Q: What does r²SCAN give for K2AcLaS4 in P2/m?
A: The unit-cell parameter a is 7.555 angstrom, the unit-cell edge length b is 4.361 angstrom, the cell length c is 7.759 angstrom, the density is 3.931 g/cm³, the mean nearest-neighbour (NN) spacing is 3.027 angstrom and the β (conventional cell) is 108.9 degrees.

Task: estimate the r²SCAN result for NbW₃CN₃ in #156.
Answer: unit-cell parameter a 2.903 angstrom, cell length c 11.45 angstrom, density 13.88 g/cm³ and mean nearest-neighbour (NN) spacing 2.181 angstrom